DFT results

crystal  case  functional  remark  energy of adsorption, negative when adsorption is favorable [eV]
Cl2 adsorbed on bare α-quartz SiO2(0001), closed by siloxane bridges  coverage 0.70 per nm², intact  ωB97M-V//r2SCAN+rVV10  not checked against measurements  -0.21